Calculated properties

Crystal, Space group, System, Method, Result, measured
HfZr2SiO8, I-42m, -, PET-OMat-S (machine-learned potential), lowest zone-centre optic mode frequency (negative when imaginary) 120.8 cm-1, -
hcp Re, P63/mmc, at 15 GPa, DFT-r2SCAN, lowest zone-centre optic mode frequency (negative when imaginary) 81.88 cm-1, -
CaGa2P2, P63/mmc, -, DFT-PBE, lowest zone-centre optic mode frequency (negative when imaginary) 55.59 cm-1, -
MgZnO2, Pmc21, uniaxially strained by +1.6% along [100], PET-MAD-S 1.6 (machine-learned potential), lowest zone-centre optic mode frequency (negative when imaginary) 101.9 cm-1, -
lead metastannate, Amm2, -, DFT-PBE, lowest zone-centre optic mode frequency (negative when imaginary) -53.00 cm-1, -
TaSbO5, Pm, +2.4% uniaxial strain along [010], DFT-PBE, lowest zone-centre optic mode frequency (negative when imaginary) -136.1 cm-1, -
delafossite copper(I) aluminate, R-3m, -, PET-OMat-S (machine-learned potential), lowest zone-centre optic mode frequency (negative when imaginary) 146.2 cm-1, -
zirconium orthogermanate, P4/nbm, -, DFT-PBEsol, lowest zone-centre optic mode frequency (negative when imaginary) 136.8 cm-1, -
SnSiO4, F-43m, under an applied pressure of 5 GPa, DFT-PBE, lowest zone-centre optic mode frequency (negative when imaginary) -168.7 cm-1, -
GeSSe, -, "sheet, under an in-plane biaxial strain of -3%", DFT (LDA), lowest zone-centre optic mode frequency (negative when imaginary) 127.2 cm-1, -
ZnAl7, R-3m, -, PET-MAD-S 1.6 (machine-learned potential), lowest zone-centre optic mode frequency (negative when imaginary) 52.19 cm-1, -
GaAl3Se4, I-42m, -, MACE-MPA-0 (machine-learned potential), lowest zone-centre optic mode frequency (negative when imaginary) -103.6 cm-1, -
hexagonal close-packed osmium, -, biaxially strained by +3% in the (11-20) plane, DFT-PBEsol, lowest zone-centre optic mode frequency (negative when imaginary) 145.8 cm-1, -
Mg3GaAs, Pm-3m, -, DFT-PBEsol, lowest zone-centre optic mode frequency (negative when imaginary) -109.7 cm-1, -
bismuth orthoarsenate, I-4, -, SevenNet-0 (machine-learned potential), lowest zone-centre optic mode frequency (negative when imaginary) 56.75 cm-1, -
SrHfO3, P4/mbm, -, DFT-PBEsol, lowest zone-centre optic mode frequency (negative when imaginary) 38.07 cm-1, -
gamma-TiCu, -, under an applied pressure of 8 GPa, PET-OMAD-S (machine-learned potential), lowest zone-centre optic mode frequency (negative when imaginary) 194.0 cm-1, -
CaCdSi2O6, C2/c, -, SevenNet-l3i5 (machine-learned potential), lowest zone-centre optic mode frequency (negative when imaginary) 74.33 cm-1, -
W2Ta, P-3m1, -, DFT-PBE, lowest zone-centre optic mode frequency (negative when imaginary) 147.4 cm-1, -
In4PSb3, P-4m2, -, SevenNet-0+D3(BJ) (machine-learned potential), lowest zone-centre optic mode frequency (negative when imaginary) 34.16 cm-1, -
rutile NiF2, P42/mnm, -, DFT-PBEsol, lowest zone-centre optic mode frequency (negative when imaginary) 65.77 cm-1, -
AlNi2Cu2, R-3m, -, PET-OMat-S (machine-learned potential), lowest zone-centre optic mode frequency (negative when imaginary) 81.73 cm-1, -
scheelite-type NaO4I, I41/a, -1.5% biaxial strain in the (001) plane, DFT-PBE, "lowest zone-centre optic mode frequency (negative when imaginary) 78.84 cm-1; mean electronic dielectric constant ε∞ 3.154; n_avg (long-wavelength limit, mean over directions) 1.776", "unstrained NaO4I (H0_4, tetragonal, I41/a): refractive index 1.705 (at 589 nm, in the basal plane)"
ZrN, P63/mmc, -0.5% biaxial strain in the (11-20) plane, PET-MAD-S 1.6 (machine-learned potential), lowest zone-centre optic mode frequency (negative when imaginary) 171.1 cm-1, -